Calculations on Bi on the Te site (site 8 of 8) in W$_{2}$TiMoTe$_{8}$ (space group P3m1) (1 in 24) with rVV10 yield a near-Fermi-level density of states (DOS, window half-width ≈ 0.4 eV) of 0.430 states/eV per atom. Calculations on a neutral P-on-As antisite (site 1 of 4) in Ga7P3As4 (space group Imm2) (28-atom cell) with r2SCAN yield an avg. 1NN radial relaxation around the defect (+ outward, − inward) of -0.058 Å and a maximum host-atom displacement of 0.059 Å. Calculations on substitutional Cr on the Mn site (Cr_Mn) in MnRb₃H₅ (space group No. 140) (sublattice concentration 1/4) with HSE06 (remark: not the ground state) yield a calculated energy gap between occupied and unoccupied states of 1.776 eV, a total spin moment m$_{s}$ of the cell of 19 μ_B and a maximum site-projected spin moment of 4.391 μ_B. Calculations on K$_{2}$AgAuS$_{2}$(010) (space group C2/m) (6.3 Å film) with r2SCAN yield an E$_{surf}$ of 0.21 J/m². Calculations on a neutral vacant La site in LaCo$_{2}$B$_{2}$ (space group I4/mmm) (25-atom cell, from the pure elements) with r2SCAN yield an energy of formation of 3.64 eV. Calculations on a neutral vacant Al site (site 3 of 8) in TiMo$_{2}$Al$_{8}$ (space group Cm) (33-atom cell) with HSE06 yield a near-Fermi-level density of states (DOS, window half-width ≈ 0.4 eV) of 0.288 states/eV per atom. With PBEsol, we obtain for Mg substituting for Nb in rhombohedral KNbO3 (space group R3m) (14.3% Mg) (remark: doubtful: the k-mesh, or the interpolation on it, may be too coarse) a total spin moment m$_{s}$ of the cell of 0.999 μ_B and a maximum site-projected spin moment of 0.052 μ_B. With PBEsol, we obtain for As on the Se site (next to 4 Cu) in Cu$_{4}$TeSe$_{5}$ (space group Pmmn) (1 in 20) a near-Fermi-level density of states (DOS, window half-width ≈ 0.4 eV) of 0.540 states/eV per atom. With PBEsol, we obtain for CdNiF$_{4}$ (space group Cmmm) a heat of formation of -1.86 eV atom⁻¹. With PBEsol, we obtain for Rh6CrReAs8 (space group Cm) a mean bond length at the Re site for 10-fold coordination of 2.682 Å and a mean bond length at the Cr site for 10-fold coordination of 2.659 Å. With r2SCAN, we obtain for MgV$_{2}$Se$_{4}$(010) (space group C2/m) (6.8 Å film) a calculated VBM–CBM gap of 0.48 eV. With SevenNet-0 (machine-learned potential), we obtain for Pd3Cu2 (space group P4/mmm) a Hill shear modulus of 34.97 GPa, a polycrystalline Young's modulus (Hill) of 97.74 GPa, a c$_{11}$ of 195.6 GPa, a c$_{12}$ of 135.0 GPa, a c$_{13}$ of 152.8 GPa and a c$_{33}$ of 162.1 GPa.